Calculated properties

Formula  Space group  Case  Functional  Density of states within about 0.2 eV of the Fermi level [states/eV per atom]
Hf2Au3  P4/nmm  (100) facet, 5.3 Å film  DFT-PBEsol  0.807